Computed values

According to PBEsol on r2SCAN geometries, W interstitial in a-Si₃N₄ (in charge state +1, mean value across supercells) (remark: not checked against measurements; a learned potential made the glass; an electronic state is unsure; a saddle is unconfirmed; the guest binds to a flaw of the glass in some cells; the glass settles at the lowest site, which raises the barrier) has a diffusion barrier for 10 Å of travel starting at the global-minimum site of 4.75 eV.
According to HSE06 on r2SCAN geometries, an extra Sr atom in amorphous Si2N2O (charge 0, mean over cells) (remark: not checked against measurements; a learned potential made the glass; the guest binds to a flaw of the glass in some cells; a lower path may be missing; the glass settles at the lowest site, which raises the barrier) has a diffusion barrier for 10 Å of travel starting at the global-minimum site of 4.26 eV.
According to r2SCAN+rVV10 on r2SCAN geometries, Ti interstitial in a-SiO₂ (in charge state 0, mean value across supercells) (remark: not checked against measurements; a learned potential made the glass; may be too low, as a lower state was found; a lower path may be missing; a saddle is unconfirmed) has a diffusion barrier for 10 Å of travel starting at the global-minimum site of 2.94 eV.
At the HSE06 on r2SCAN geometries level, an extra Rh atom in borosilicate glass with four B to 15 Si (charge 0, mean over cells) (remark: not checked against measurements; the glass is a bond-switching model) shows a diffusion barrier for 10 Å of travel starting at the global-minimum site of 0.89 eV.
At the HSE06 on r2SCAN geometries level, Co interstitial in a-Ta₂O₅ (in charge state +2, mean value across supercells) (remark: not checked against measurements; a learned potential made the glass) shows a diffusion barrier for 10 Å of travel starting at the global-minimum site of 1.51 eV.
According to DD-PBE0 on r2SCAN geometries, an extra W atom in organosilicate glass (SiCOH) with two methyl groups to three Si (charge 0, mean over cells) (remark: not checked against measurements; the glass is a bond-switching model; an electronic state is unsure; a saddle is unconfirmed; a lower path may be missing; charge or spin leaves the guest in some cells) has a diffusion barrier for 10 Å of travel starting at the global-minimum site of 5.67 eV.
According to PBEsol on r2SCAN geometries, an extra Ir atom in amorphous Zr2Al2O7 (charge +1, mean over cells) (remark: not checked against measurements; a learned potential made the glass; a lower path may be missing) has a diffusion barrier for 10 Å of travel starting at the global-minimum site of 3.79 eV.
According to HSE06 on r2SCAN geometries, an extra Cr atom in amorphous InGaZnO4 (charge +3, mean over cells) (remark: not checked against measurements; a learned potential made the glass) has a diffusion barrier for 10 Å of travel starting at the global-minimum site of 3.29 eV.
According to PBEsol on r2SCAN geometries, an extra Ru atom in amorphous GeO2 (charge +1, mean over cells) (remark: not checked against measurements; a learned potential made the glass; an electronic state is unsure) has a diffusion barrier for 10 Å of travel starting at the global-minimum site of 1.98 eV.
According to PBEsol on r2SCAN geometries, an extra Co atom in porous organosilicate glass (SiCOH) with two methyl groups to three Si (charge +1, mean over cells) (remark: not checked against measurements; the glass is a bond-switching model; a saddle is unconfirmed; a lower path may be missing) has a diffusion barrier for 10 Å of travel starting at the global-minimum site of 0.71 eV.
At the PBEsol on r2SCAN geometries level, an interstitial Co atom in phosphosilicate glass with P/Si ratio 1/8 (in charge state +1, mean value across supercells) (remark: not checked against measurements; the glass is a bond-switching model) shows a diffusion barrier for 10 Å of travel starting at the global-minimum site of 1.09 eV.
According to r2SCAN+rVV10 on r2SCAN geometries, Pt interstitial in a-Al₂O₃ (in charge state 0, mean value across supercells) (remark: not checked against measurements; a learned potential made the glass) has a diffusion barrier for 10 Å of travel starting at the global-minimum site of 3.29 eV.
At the PBEsol on r2SCAN geometries level, an extra Zn atom in amorphous HfO2 (charge +2, mean over cells) (remark: not checked against measurements; a learned potential made the glass) shows a diffusion barrier for 10 Å of travel starting at the global-minimum site of 2.37 eV.
According to HSE06 on r2SCAN geometries, Mg interstitial in a-Ga₂O₃ (in charge state +2, mean value across supercells) (remark: not checked against measurements; a learned potential made the glass; a lower path may be missing) has a diffusion barrier for 10 Å of travel starting at the global-minimum site of 2.83 eV.
At the r2SCAN+rVV10 on r2SCAN geometries level, an W-atom interstitial in amorphous SiCN:H film material with hydrogen concentration of 21 at.% (in charge state 0, mean value across supercells) (remark: not checked against measurements; the glass is a bond-switching model; the guest binds to a flaw of the glass in some cells; a lower path may be missing; the glass settles at the lowest site, which raises the barrier) shows a diffusion barrier for 10 Å of travel starting at the global-minimum site of 5.41 eV.
At the r2SCAN level, Ga interstitial in a-Ta₃N₅ (in charge state +3, mean value across supercells) (remark: not checked against measurements; a learned potential made the glass; a lower path may be missing) shows a diffusion barrier for 10 Å of travel starting at the global-minimum site of 3.45 eV.
At the DD-PBE0 on r2SCAN geometries level, W interstitial in a-LaAlO₃ (in charge state +4, mean value across supercells) (remark: not checked against measurements; a learned potential made the glass; a lower path may be missing) shows a diffusion barrier for 10 Å of travel starting at the global-minimum site of 3.61 eV.